optB88-vdW//rev-vdW-DF2 gives the decomposition reaction Ru(CO)4(g) → Ru(s) + 4CO(g) (remark: this method missed its lab check, putting depositions too far uphill) an electronic energy of reaction of 1.95 eV, a thermodynamic driving force as ΔG of reaction at 200 °C, each gas at 1 bar of -0.17 eV, a thermodynamic driving force as ΔG of reaction at 300 °C, each gas at 1 bar of -0.57 eV and a thermodynamic driving force as ΔG of reaction at 400 °C, each gas at 1 bar of -0.96 eV.
r2SCAN+rVV10 gives a Cl atom (in Cl2H2NZr; bonded to Zr; accepting an H bond from N; Cl-Zr 2.52 Å) of the adsorbed product of the step N-ZrCl3* + NH3 → N-ZrCl2(NH2)* + HCl (earlier: ZrCl4 binds at N-H and loses Cl as HCl) on β-Si3N4 (0001) with surface densities of 6.0 nm⁻² for NH2 and 6.0 nm⁻² for NH (areal coverage of 0.67 per square nanometer) (remark: the product may have lower forms) a H···A distance as acceptor A in N–H···A of 2.30 Å and a Δz above the uppermost heavy atom of the adsorbate-free surface of 1.6 Å.
r2SCAN on r2SCAN+rVV10 geometries gives the adsorbed product of the step La-O-H* + Hf(NMe2)4 → La-O-Hf(NMe2)3* + HNMe2 (earlier: LaCp3 binds at O-H and loses Cp as CpH, then H2O replaces the grafted group's Cp with OH, releasing CpH (twice)) on α-cristobalite SiO2 (101) with silanol number α_OH = 4.9 nm⁻² (single silanols) (areal coverage of 0.61 per square nanometer) (remark: the product may have lower forms) an adsorbate-induced vacuum level shift relative to the adsorbate-free surface of -0.99 eV.
LAK on r2SCAN geometries predicts that a Ga atom (bonded to 4 O at 1.81 to 1.94 Å) (the lower in coupling of 2 such) in reduced-density amorphous InGaZnO4 (ρ = 4.75 g cm⁻³) (quenched sample no. 1, free of defects) (remark: such values missed their lab check; a learned potential made the glass; the sign means little, as η is near 1) has a ⁷¹Ga quadrupole coupling constant (C_Q) of -21.6 MHz.
optB88-vdW//rev-vdW-DF2 gives the surface reaction CH3CH2CH2C(ads) → CH3CH2CHC(ads) + H(ads) on C49-TiSi2(021) with Si termination (lattice parameters a < c < b) (remark: the same calculation in rev-vdW-DF2 missed its lab check) a transition-state energy relative to the adsorbed reactant of 1.03 eV.
ωB97X-D3(BJ) predicts that gaseous CFClI⁻ (singlet, anion of: chlorofluoroiodomethyl radical) has a zero-point energy correction of 0.166 eV.
transition-state theory on rev-vdW-DF2//r2SCAN+rVV10 predicts that tetrakis(tert-butoxo)hafnium adsorbed on a full inhibitor layer of (dimethylamino)trimethylsilane (bound by SiMe3(NMe2) → SiC5H14N* + ½ H2; 2.0 per nm²) on bare W(110) (1.48 nm² cell, gas at 10 Pa) (remark: not checked against measurements; with estimated vibrations) has a common logarithm of the fraction of sites occupied by the intact molecule at equilibrium at 250 °C, disregarding reactions of -11.8.
transition-state theory on r2SCAN+rVV10 predicts that the reaction HfCl4 → HfCl3* + Cl* at a full inhibitor layer of ethanol (bound by EtOH → C2H5O* + ½ H2; 6.7 per nm²) on bare TiN(100) (1.78 nm² cell, gas at 10 Pa) (remark: not checked against measurements; from a constrained structure, not a true saddle; the top may be a constrained point on the way into the layer; with estimated vibrations) has a log10 of net reaction events per site per second at 150 °C, disregarding competing reactions of -8.0, a log10 of net reaction events per site per second at 250 °C, disregarding competing reactions of -6.5 and a log10 of net reaction events per site per second at 350 °C, disregarding competing reactions of -5.6.
r2SCAN ΔSCF on HSE06 geometries gives an O atom (bonded to 2 Si at 1.63 Å with an angle of 130°; 0.1 Å into the amorphous HfO2 from the interface) in a stack of amorphous HfO2 on amorphous SiO2 (remark: atoms' shifts narrowly missed their lab check; one small model of the interface) an O 1s core-level shift with respect to the mean binding energy in the a-HfO2 interior of 1.49 eV.
harmonic transition-state theory on RPBE//rev-vdW-DF2 gives the CH2C(CH2)NC* → CH2CCH2* + CN* reaction on nickel-terminated δ-Ni2Si(100) (axes b < a < c) a log10(k_f/s⁻¹) at 200 °C of 0.7, a log10(k_f/s⁻¹) at 300 °C of 3.1, a log10(k_f/s⁻¹) at 400 °C of 4.7 and a log10(k_rev/s⁻¹) at 300 °C, per site at unit coverages of 2.3.
PBEsol ΔSCF on HSE06 geometries predicts that an O atom (bonded to 2 Si at 1.63 to 1.64 Å with an angle of 158°; 2.6 Å from the defect's centre; 0.1 Å into the Si from the Si/SiO2 interface at the channel's upper face) at interstitial H (charge 0; spin moment 1 μB; 0.2 Å into the Si from the Si/SiO2 interface at the channel's upper face) in a stack of HfO2/SiO2 bilayer on (001) silicon (remark: atoms' shifts narrowly missed their lab check; one small model of the interface; the mean of any spin-split line) has a change in the same atom's O 1s binding energy on introducing the defect of 0.12 eV.
B2GP-PLYP-D3(BJ)//ωB97X-D3(BJ) gives the OsOCl + O⁺ + 2e⁻ channel in the electron ionization of gas-phase OsO2Cl (remark: not checked against measurements; includes a large, rough spin-orbit shift) a 0 K thermochemical threshold energy of 19.81 eV.
r2SCAN predicts that B on C's site next to interstitial H in 4H-SiC (space group P63mc) (in its lowest form at each charge) (remark: the pair may not be bound; not checked against measurements) has a lowest principal value of the defect elastic dipole, q = -2, Fermi energy at the valence-band maximum (expansion positive) of 6.5 eV, a middle of the three eigenvalues of the elastic dipole P, charge state q = -2, Fermi level pinned at the VBM, P > 0 for expansion of 8.9 eV and a largest principal elastic dipole component, q = -2, Fermi level referenced to and set at the VBM (positive sign for lattice dilation) of 20.1 eV.
a collision-limit estimate on ωB97M(2)//PBE0-D3(BJ) predicts that the gas-phase reaction TiCl2(OH)2 → TiCl2(OH) + OH (remark: not checked against measurements) has a log₁₀ of the upper-bound high-pressure-limit rate coefficient in s⁻¹ at 200 °C of -29.4, a log₁₀ of the upper-bound high-pressure-limit rate coefficient in s⁻¹ at 300 °C of -21.2 and a log₁₀ of the upper-bound high-pressure-limit rate coefficient in s⁻¹ at 400 °C of -15.5.
HSE06//r2SCAN+rVV10 gives a free monolayer of MoS2, with one top S in 16 missing (remark: a thin slab's edges, which may be those of its other face) a valence band maximum relative to vacuum of -6.25 eV and a vacuum-aligned conduction band minimum of -4.62 eV.
r2SCAN with HSE06 band edges gives Sb replacing Al (SbAl) in aluminum arsenide (AlAs) a trap level E_t − E_v (+2/+1) of 0.89 eV, a trap depth E_c − E_t (+2/+1) of 1.20 eV, a trap level E_t − E_v (+1/0) of 1.41 eV and a trap depth E_c − E_t (+1/0) of 0.68 eV.
r2SCAN gives Cl substituting for Ru at the Σ3 (112)[1-10] symmetric tilt grain boundary in RuAl with the CsCl structure (one solute per 0.87 nm² of boundary area) (remark: not checked against measurements; the host has moments that may be an artifact) a solute-induced change in the work of separation per solute atom in the Rice-Wang model, lowest-energy site on either fracture surface (negative = embrittling) of -4.90 eV, a change in work of separation per unit area (solute at its most stable site on either fracture surface) of -0.90 J/m2 and a free-surface segregation energy ΔE_seg^FS in RuAl, relative to the solute on a substitutional bulk site, for the most stable site on either fracture surface (negative = segregation favored) of -5.78 eV.
rev-vdW-DF2//r2SCAN+rVV10 predicts that the reaction SnH2* → Sn* + H2(g) (elimination from an adsorbed fragment; the group's H leaves with one of its own H atoms) bridging the two atoms of one dimer (Ge and Ge) on otherwise clean Si(001)-2×1, with its top layer of Ge (2.36 nm² cell) (remark: not checked against measurements; the surface rearranged as it relaxed) has an activation energy relative to the initial point of the path of 0.77 eV and a ΔE‡_rev (adsorbed products) of 0.94 eV.
rev-vdW-DF2//r2SCAN+rVV10 gives O2 adsorbed on the clean β-Ga2O3(010) surface (0.73 intact molecules per nm²) (remark: not checked against measurements; its spin isn't that in which it was relaxed; the gap nearly closes, so it's sensitive to the cell and method; the surface is metastable, as it has a lower form) an adsorption energy, negative when adsorption is favourable of -0.45 eV.
transition-state theory on rev-vdW-DF2//r2SCAN+rVV10 gives MoO2Cl2 adsorbed on a full inhibitor layer of butylphosphonic acid (bound by BuPO3H2 + OH* → PC4H10O3* + H2O; 3.4 per nm²), less one molecule per cell, on amorphous TiO2 surface bearing 4.1 OH groups per nm² (1.46 nm² surface unit cell, gas-phase pressure of 10 Pa) (remark: not checked against measurements; one patch of a glass that a learned potential made; the reference layer relaxed to a lower form; with estimated vibrations) a common logarithm of the fraction of sites occupied by the intact molecule at equilibrium at 400 °C, disregarding reactions of -8.1.
PBE0-D3(BJ)/SMD//B3LYP-D4 gives the Si(OSiH3)2(NH2)-OSiH3 + OH⁻ reaction in water (Si–O cleavage, silicon oxynitride cluster model) (3 extra explicit H2O, [etchant] = 1 M, associative pathway) (remark: this method missed its lab check) a ΔG(separated reactants → reactant complex) at 25 °C of 36.7 kJ/mol, a Gibbs free energy of the first transition state (Si-O bond formation) relative to the separated reactants at 25 °C of 51.7 kJ/mol, a free energy of the adduct intermediate relative to the isolated reactants at 25 °C of 4.5 kJ/mol, a free energy of the second transition state (Si–O bond breaking) relative to the isolated reactants at 25 °C of 32.4 kJ/mol and a Gibbs free energy change from the separated reactants to the product complex at 25 °C of -21.0 kJ/mol.
ωB97M-V/C-PCM//B3LYP-D4 predicts that the aqueous cleavage of the Si-Br bond of Si(SiH3)3-Br (a cluster model of silicon after a halogen's etch) by water (helped by H3PO4) (3 further explicit waters, etchant at 1 mol/L, associative path) (remark: this method missed its lab check; no saddle was found, so a constrained structure stands in for it) has a Gibbs free energy of the first transition state (Si-O bond formation) relative to the separated reactants at 25 °C of 46.1 kJ/mol.
RPBE//rev-vdW-DF2 predicts that the reaction Mo((CH3)3CN)2N* → Mo((CH3)3CN)2* + N* on Mo/N-terminated β-Mo2N(001) (remark: this method puts whole depositions too far uphill; the program warned about an electronic state) has a reaction energy for separately adsorbed reactants and products of -0.59 eV.
r2SCAN on HSE06 geometries predicts that In on a lattice site next to the Si self-interstitial (In_{Si}–Si_{i}) in silicon (Si) (charge 0, spin 1/2, about Cs symmetry, nucleus: Si with 4 Si at 2.36 to 2.37 Å, 4.72 Å from the atom with the most spin) (remark: probably depends on the cell's size; the isotropic part lacks core polarization) has an isotropic ²⁹Si hyperfine parameter A_iso of -81.7 MHz and an anisotropic ²⁹Si hyperfine constant b (A∥ = a + 2b) of -1.74 MHz.
HSE06 on r2SCAN+rVV10 geometries predicts that silicon-doped HfO2 in the polar Pca2_1 phase, Si on 6.25% of cation sites ((111)-oriented film at -2% biaxial strain, single Hf30Si2O64 special quasirandom structure) (remark: not checked against measurements) has a calculated E_g (counting any defect levels) of 6.13 eV.
r2SCAN ΔSCF on r2SCAN+rVV10 geometries gives a C atom (in C2H6In; bonded to 3 H and In; one of 2 alike) of reacted InMe3 (split into C2H6In (on F) and CH3 (on Hf)) on fluorinated m-HfO2(-111) slab with 18.3 F atoms per nm² of surface (areal coverage of 0.76 per square nanometer) (remark: its lab check passed, but had no case like this; the surface is metastable, as it has a lower form; other products may be lower) a binding energy E_b of the carbon 1s level with respect to the vacuum level of the surface without adsorbates (calibrated to one measured line) of 290.45 eV.
B2GP-PLYP-D3(BJ)//ωB97X-D3(BJ) predicts that electron ionization of gaseous NI with loss of a neutral iodine atom to leave N⁺ + 2e⁻ (remark: not checked against measurements) has a 0 K thermochemical threshold energy of 16.02 eV.
B2GP-PLYP-D3(BJ)//ωB97X-D3(BJ) gives WH⁻ formation by electron attachment to gas-phase WH2 with loss of a neutral hydrogen atom (remark: not checked against measurements; spin-contaminated) a 0 K thermochemical threshold energy of 1.99 eV.
PW6B95-D3(BJ)//ωB97X-D3(BJ) gives the gas-phase reaction MoCl5 + Si(NH2)(OSiH3)3 → Mo(NH2)Cl4 + SiCl(OSiH3)3 (second reactant: a molecular model of an amino group on oxide; surface modeled: silicon oxynitride) (remark: not checked against measurements) a heat of reaction ΔH at 298 K of -49.0 kJ/mol.
ωB97M-V//ωB97X-D3(BJ) gives the gas-phase dissociation SnH3(SiMe3) → SnH3 + SiMe3 (remark: not checked against measurements) a 0 K bond dissociation energy of 2.99 eV.
ωB97M-V/SMD//B3LYP-D4 gives the aqueous cleavage of the Ga-O bond of Ga(OH)2(H2O)-OGa(OH)2(H2O) (a cluster model of Ga2O3) by oxalic acid (3 additional explicit water molecules, 1 M etchant, alternative to the lowest pathway found, incoming group binds to the metal first) (remark: this method missed its lab check; rough, as a constrained structure stands in for a saddle; the metal has fewer neighbors than in many solids, so may react far more easily than its film; the metal may hold too few waters; ωB97M-V's barriers on metals are below measured ones; forms with a further bridge, which can be much lower, were left out) a Gibbs free energy barrier at 25 °C (largest rise from the reactants or any preceding minimum) of 63.2 kJ/mol.
ωB97M-V/SMD//B3LYP-D4 with 12 explicit outer waters gives the [MoO2(C2H2O3)(OH)(H2O)]⁻ anion in water (octahedral, singlet, ligand bound by 1 alcohol O and 1 carboxyl O; ligand, in any protonation state: glycolate) a net intrinsic atomic orbital charge of the outer-sphere water molecules of -0.15 e.